Calculated properties

According to DD-r2SCANH, monoclinic V2CaO6 in C2/m, no. 12 has a calculated energy band gap of 5.44 eV.